F on O's site next to a vacancy of O in hexagonal La2O3 in P-3m1 (charge -2, spin 3/2, on the O site with 6 La at a mean 2.73 Å and the O site with 4 La at a mean 2.39 Å, about Cs symmetry, nucleus: La with 6 O at 2.41 to 2.86 Å, 3.69 Å from the atom with the most spin) was studied in HSE06 (remark: hardly checked against measurements for such a metal; the ground state is unsure; the orbital term is left out, and may be large; the isotropic part lacks core polarization), where its principal ¹³⁹La hyperfine value (smallest in size) equals -17.9 MHz, its principal ¹³⁹La hyperfine value (middle in size) equals -20.1 MHz and its principal ¹³⁹La hyperfine value (largest in size) equals -20.3 MHz.